DFT results

huntite-type ErAl3(BO3)4; a thermal average over PBEsol's bands (fitted to HSE06's); n-type conductivity effective mass from HSE06 bands 2.317 m_e; hole conductivity effective mass (HSE06 bands) 39.258 m_e
BaHo2PdO5 in P4/mbm; a thermal average over PBEsol's bands (fitted to HSE06's); n-type conductivity effective mass from HSE06 bands 2.872 m_e
CuZn2AlTe4 in I-42m; a thermal average over PBEsol's bands (fitted to HSE06's); n-type conductivity effective mass from HSE06 bands 0.144 m_e
MgZnS2 in Pna21, carriers: electrons; a thermal average over PBEsol's bands (fitted to HSE06's); n-type conductivity effective mass from HSE06 bands 0.252 m_e
zinc blende CdS in F-43m; a thermal average over PBEsol's bands (fitted to HSE06's); n-type conductivity effective mass from HSE06 bands 0.181 m_e
BaAg2O2 in I41/amd; a thermal average over PBEsol's bands (fitted to HSE06's); n-type conductivity effective mass from HSE06 bands 0.828 m_e
Mg2ZnO3 in Immm, carriers: electrons; a thermal average over PBEsol's bands (fitted to HSE06's); n-type conductivity effective mass from HSE06 bands 0.331 m_e
BaZrN2 in P4/nmm; a thermal average over PBEsol's bands (fitted to HSE06's); n-type conductivity effective mass from HSE06 bands 0.303 m_e